r²SCAN+rVV10 gives a surface Ge atom (bonded to 3 Si, and to Zn of the adsorbate; 0.1 Å below the adsorbate-free surface's top heavy atom) beside intact adsorbed ZnEt2 on Si0.5Ge0.5(100)-p(2×2) (clean, asymmetric-dimer model) (adsorption density 0.82 nm⁻²) (remark: one random arrangement of the alloy; at best metastable, as a reacted form is lower) a min. Ge-Si bond distance of 2.43 Å, a longest Ge–Si bond length of 2.47 Å and a surface–adsorbate Ge–Zn bond length of 2.79 Å.